interstitial H near the Si3N4/GaN interfaces on both polar faces, 0.9 Å into the amorphous Si3N4 from interface 2, the N face, (000-1), of GaN against Si3N4, bonded to 1 N at charge +1, bonded to 1 Si at charge -1; TASK (remark: one site in one model; shallow levels aren't counted); energetically favoured charge state with E_F at the top of the GaN valence band: 1 e; stable charge state for the Fermi level at the GaN conduction band minimum: -1 e
V_O near the Al2O3/GaN(0001) interface, 1.7 Å into the amorphous Al2O3 from interface 2, the N face, (000-1), of GaN against Al2O3, at a site bonded to 3 Al; HISS (remark: one site in one model; shallow levels aren't counted; the defect moves or rebonds away from this site; a lower structure may be missing); energetically favoured charge state with E_F at the top of the GaN valence band: 2 e; stable charge state for the Fermi level at the GaN conduction band minimum: 0.00 e
a Ga dangling bond (backed by three N) with Ge in place of the Ga near the interface of SiO2 on the polar faces of GaN, 0.7 Å into the GaN from interface 1, the Ga face, (0001), of GaN against SiO2; HSE06 (remark: one site in one model; shallow levels aren't counted); energetically favoured charge state with E_F at the top of the GaN valence band: 2 e; stable charge state for the Fermi level at the GaN conduction band minimum: 0.00 e
interstitial H near the interface of pseudomorphic Al0.25Ga0.75N on GaN(0001), 2.5 Å into the Al0.25Ga0.75N from interface 1, the Ga face, (0001), of GaN against Al0.25Ga0.75N, bonded to 1 Ga + 1 N at charge +1, bonded to 1 Al + 2 Ga at charge -1; HSE06 (remark: one site in one model; shallow levels aren't counted; its depth differs with its charge); energetically favoured charge state with E_F at the top of the GaN valence band: 1 e; stable charge state for the Fermi level at the GaN conduction band minimum: -1 e
Ga dangling bond (backed by three N) with added Cl near the interface of Al2SiO5 on GaN(0001), 0.8 Å into the GaN from interface 1, the Ga face, (0001), of GaN against Al2SiO5; HSE06 (remark: one site in one model; shallow levels aren't counted; a lower structure may be missing; the passivant also bonds to other atoms; includes a wider rearrangement of the stack); energetically favoured charge state with E_F at the top of the GaN valence band: 2 e; stable charge state for the Fermi level at the GaN conduction band minimum: 0.00 e